1. wurtzite AlN with Zn replacing Al at the 180° domain wall on (10-10), IDB* zigzag inversion boundary, net charge -1 on the defect, defect density on the wall 1 per 93 Å², wall moving as a whole flat front: r2SCAN+rVV10 (remark: not checked against measurements) domain-wall motion barrier without the defect, for the same wall area 3.109 eV